Simulation summary

Compound  Space group  Theory  Result
BaGa2B2O7  Cmcm  SCAN+rVV10  theoretical largest Eg near the Fermi energy 4.701 eV; theoretical highest occupied to lowest unoccupied eigenvalue gap 4.701 eV
Cu2TlInTe4  C2, No. 5  PBEsol  theoretical band gap 0.00 eV